First-principles data

At the DFT (r2SCAN) level, the (100) facet of AuAg (Pmma) (11.9 Å thick layer) shows a surface formation energy of 0.88 J m-2.